Within r²SCAN, CsCl-type CsI(110) in #221 (t_film = 9.6 Å) is found to have an ionisation energy of 5.12 eV. Experimentally, CsI (Pm-3m) has an ionisation energy of 6.4 eV (photoemission threshold).
Within AM05, Te_Cl in a sheet of YCl (1-in-18 replacement) (remark: doubtful) is found to have a workfunction of 4.49 eV.
B1 AgCl(001) (t_film = 16.6 Å) was studied in LDA, where its calculated E_g equals 0.72 eV. Experimentally, bulk AgCl (Fm-3m) has a band gap of 3.33 eV (approximate).
Within GGA-PBE, ordered Na₀.₅Li₀.₅H₂N in #43 is found to have a CBM effective mass of 0.45 m₀.
Within MACE-MPA-0 (machine-learned potential), Ga_Zn in Hf₂CuZnSi₄ in #115 (1-in-4 replacement) is found to have an energy of substitution of 0.06 eV.
β-SiC(110) (hydrogen-terminated film, 12.4 Å thick) was studied in GGA-PBE, where its γ (relative to bulk and molecular H₂) equals -0.093 J/m^2.
Within MACE-MPA-0 (machine-learned potential), ordered Cs₀.₅Rb₀.₅O in #59 is found to have a formation energy from the elements of -1.13 eV per atom.
The (110) surface of thortveitite (Sc2Si2O7) in C2/m (10.2 Å film) was studied in GGA-PBEsol, where its electron affinity (EA) equals 3.03 eV.
Within HSE06@PBE, a neutral P vacancy in B6P in R-3m (28-atom cell) is found to have a calculated electronic gap between occupied and empty levels of 0.627 eV, a net spin magnetization integrated over the cell of 1 μB and a maximum local spin moment of 0.239 μB.
Within r2SCAN+D3(BJ), a sheet of Sn₂ZnO₃ in #11 (1L) (remark: doubtful: it relaxed to a cell whose proportions differ from the given one's by over 8%) is found to have an electron affinity (EA) of 2.83 eV.
Within r²SCAN, a sheet of ordered WS₁.₅Se₀.₅ in #8 (1L) (remark: doubtful) is found to have an ionisation energy of 5.51 eV.
Within GGA-PBEsol, Te_P in skutterudite LaOs₄P₁₂ (1-in-24 replacement) is found to have an energy of substitution of 1.07 eV.
Y₂CSe in #166 was studied in MACE-MPA-0 (machine-learned potential) (remark: without LO-TO splitting), where its highest optical phonon frequency at Γ equals 364 cm⁻¹.
Within GGA-PBEsol, Mo_Al in B2 CoAl in #221 (1-in-16 replacement) is found to have an energy of substitution of 2.03 eV.
NaBeSb in #194 (at a (0001) biaxial strain of -1.6%) was studied in PBE0, where its calculated largest energy gap near the Fermi level equals 2.100 eV and its calculated electronic gap between occupied and empty levels equals 2.100 eV.
Within GGA-PBE, CrAl₃O₆ in #146 is found to have a maximum local spin moment of 2.800 μB.